crystal & space group & case & functional & remark & Seebeck coefficient at 900 K and a carrier concentration of 1e+18 cm⁻³ [μV K⁻¹] & Seebeck coefficient at 900 K and a carrier concentration of 1e+19 cm⁻³ [μV K⁻¹] & Seebeck coefficient at 900 K and a carrier concentration of 1e+20 cm⁻³ [μV K⁻¹] & Seebeck coefficient at 900 K and a carrier concentration of 1e+21 cm⁻³ [μV K⁻¹] \\
\hline
orthorhombic AlAgSeS & #24 & free holes & HSE06 + SOC & - & 808 & 610 & 412 & 218 \\
rhombohedral zirconium(I) chloride & #166 & free holes & HSE06 + SOC & - & -34 & -33 & -22 & 36 \\
Ta3S5 & P1 & holes & HSE06 + SOC & - & 29 & 33 & 65 & 72 \\
triclinic C12H10Br4Hg2N4 & #2 & free holes & r2SCAN + SOC & The holes are so heavy that they may hop rather than move in bands, which the calculation assumes & 788 & 590 & 392 & 194 \\